Simulation summary

Co at the Σ5 (210)[001] symmetric tilt grain boundary in fcc Rh, 1.24 solute atoms per nm² / RPBE (remark: the same calculation in r2SCAN missed its lab check) / most negative segregation energy among the sites, from the most stable site in bulk Rh (negative = attractive) -0.21 eV
O diffusion along the coincidence interface of Rh(111) with Ti-terminated TiN(111), matched at 16:13 surface cells, rotated by 13.9°, TiN strained by -0.4% and -0.4% / PBEsol (remark: the same calculation in r2SCAN missed its lab check; an idealized interface) / segregation energy from the Rh lattice interior, most stable bulk site as reference (negative = stable segregation) -2.91 eV
O diffusion along the coincidence interface of Rh(111) with Ta-terminated WC-type TaN(0001), near-coincidence 16:13 cell, rotated through 13.9°, TaN layer under 1.5% and 1.5% in-plane strain / PBEsol (remark: the same calculation in r2SCAN missed its lab check; an idealized interface) / segregation energy from the Rh lattice interior, most stable bulk site as reference (negative = stable segregation) -3.65 eV